[DFT (r2SCAN)] CoGa₂Se₄ (space group I-42m): formation energy per atom = -0.61 eV per atom